cubic Sc-Mn-Rh-Pt compound ScMnRhPt (F4̄3m, cubic) was studied in r2SCAN, where its g(E_F) equals 0.35 per eV per atom.
FePt4ZnGa2 (P4/mmm) was studied in r2SCAN, where its g(E_F) equals 0.27 per eV per atom.
Within r2SCAN, orthorhombic In-Bi compound In₁₃Bi₃ (Amm2, orthorhombic) is found to have a g(E_F) of 0.39 per eV per atom.
rhombohedral calcium rhodium oxide Ca₄RhO₆ (R3̄c, rhombohedral) was studied in r2SCAN, where its g(E_F) equals 0.11 per eV per atom.
AlGeTe3 (Cmc21) was studied in r2SCAN+rVV10, where its g(E_F) equals 0.47 per eV per atom.
Within r2SCAN, tetragonal Zr-In-Al compound ZrIn₂Al (P4/mmm, tetragonal) is found to have a g(E_F) of 0.47 per eV per atom.
Within r2SCAN+rVV10, rhombohedral tantalum niobium selenide Ta₄NbSe₁₀ (R3m, rhombohedral) is found to have a g(E_F) of 0.44 per eV per atom.
Within r2SCAN, VPtGa (P21/m) is found to have a g(E_F) of 0.44 per eV per atom.
Within r2SCAN, ScCoCuSi2 (I-4m2) is found to have a g(E_F) of 0.31 per eV per atom.
CrB-type GaNd was studied in r2SCAN, where its g(E_F) equals 0.78 per eV per atom.
Within r2SCAN, Cu2AuAl (Pmmn) is found to have a g(E_F) of 0.27 per eV per atom.
Within r2SCAN, hexagonal Hf-Mn-Ga compound Hf₂Mn₃Ga (P6₃/mmc, hexagonal) is found to have a g(E_F) of 0.74 per eV per atom.
rhombohedral Y-Ir-In compound Y₃Ir₈In (R3m, rhombohedral) was studied in r2SCAN, where its g(E_F) equals 0.95 per eV per atom.
hexagonal Sr-Pd-Zn compound SrPd₄Zn₆ (P6̄m2, hexagonal) was studied in r2SCAN, where its g(E_F) equals 0.42 per eV per atom.
tetragonal Mg-Zr-Rh compound MgZr₃Rh₂ (P4mm, tetragonal) was studied in r2SCAN, where its g(E_F) equals 0.53 per eV per atom.
Within r2SCAN, monoclinic Ti-W-Bi compound Ti₈WBi₂ (C2/m, monoclinic) is found to have a g(E_F) of 0.49 per eV per atom.